Calculated properties

When cubic ordered Mg0.25Zn1.75Si in P-43m is calculated with r²SCAN+D4, the ΔEf is 0.1 eV per atom.
We ran LDA on trigonal Ca3Li2P4Zn2 in P-3m1 (remark: doubtful: it includes the strain energy of another functional's geometry) and found that its ΔEf is -0.9 eV per atom.
When rhombohedral H6LaOs in R-3m is calculated with PBEsol, the ΔEf is -0.3 eV per atom.
When monoclinic ordered Sn0.75Ge0.25Se2 in P2/m is calculated with MS0 (remark: doubtful: it includes the strain energy of another functional's geometry), the ΔEf is -0.2 eV per atom.
When tetragonal ordered CoGa0.5Al0.5 in P4/mmm is calculated with optB88-vdW, the ΔEf is -0.4 eV per atom.
We ran PBEsol on rhombohedral ordered Sr0.5Ca0.5O in R-3m and found that its ΔEf is -2.9 eV per atom.
We ran vdW-DF on CsAlSi in P63/mmc and found that its ΔEf is -0.2 eV per atom.
When RbAuH3 in I4/mmm is calculated with r2SCAN, the ΔEf is -0.2 eV per atom.
We ran HSE06 on Al5AsSb4 in R3m (remark: doubtful: it includes the strain energy of another functional's geometry) and found that its ΔEf is -0.3 eV per atom.
When Y4HfZrZn6 in C2/m is calculated with vdW-DF-cx, the ΔEf is -0.2 eV per atom.
We ran PBEsol+D3(BJ) on cubic CaIn3 in Pm-3m and found that its ΔEf is -0.4 eV per atom.
When rhombohedral ordered Cs1.5Li1.5Bi in R-3m is calculated with LDA, the ΔEf is -0.5 eV per atom.
When WMo4C5 in P-6m2 is calculated with r2SCAN, the ΔEf is -0.2 eV per atom.
When TiZrB2 in Amm2 is calculated with vdW-DF-cx, the ΔEf is -0.8 eV per atom.
When 6H-ZnS in P63mc is calculated with LAK (remark: doubtful: it includes the strain energy of another functional's geometry), the ΔEf is -1.1 eV per atom. When ZnS (sphalerite, F-43m) is measured, the formation enthalpy is -205.98 kJ/mol, or -1.0674 eV/atom (298.15 K).
We ran r2SCAN on monoclinic ordered HfTa1.5Nb0.5C2 in C2 and found that its ΔEf is -0.8 eV per atom.
When triclinic ordered CdSi0.5Ge0.5P0.5Sb0.5As in P1 is calculated with SevenNet-l3i5 (machine-learned potential), the ΔEf is -0.1 eV per atom.
We ran MS-B86bl on Mg2Y6Ga3Si in I4mm and found that its ΔEf is -0.4 eV per atom.
When monoclinic CdKNaS2 in P2/c is calculated with MACE-MPA-0 (machine-learned potential), the ΔEf is -0.9 eV per atom.
We ran r2SCAN on trigonal FeNb2O9Sr3 in P-3m1 and found that its ΔEf is -3.0 eV per atom.
We ran r2SCAN on orthorhombic NScTi2 in Cmmm and found that its ΔEf is -1.0 eV per atom.
When HfPdAgSi2 in I-4m2 is calculated with r²SCAN-L, the ΔEf is -0.3 eV per atom.
When tetragonal CuPdZn2 in P4/mmm is calculated with HSE06, the ΔEf is -0.4 eV per atom.
When CuNi2Si in P4/mmm is calculated with r2SCAN, the ΔEf is -0.3 eV per atom.
We ran PBEsol on half-Heusler HfPtGe in F-43m and found that its ΔEf is -1.0 eV per atom.
When ThCr2Si2-type Co2Si2Sr in I4/mmm is calculated with PBEsol, the ΔEf is -0.6 eV per atom.
We ran PBEsol on orthorhombic GePdY2 in Amm2 and found that its ΔEf is -0.9 eV per atom.
We ran LDA on KIrS2 in R-3m and found that its ΔEf is -0.6 eV per atom.
We ran LDA on ScRhAgAu in Pmmm (remark: doubtful: it includes the strain energy of another functional's geometry) and found that its ΔEf is -0.6 eV per atom.
We ran MS1 on rhombohedral BaS3Zr in R-3c and found that its ΔEf is -2.0 eV per atom.
When Ag3VS2Se2 in Cmm2 is calculated with r²SCAN+D3(BJ), the ΔEf is -0.4 eV per atom.
We ran r2SCAN on monoclinic ordered Ca2SnSe0.5S3.5 in Pm and found that its ΔEf is -1.6 eV per atom.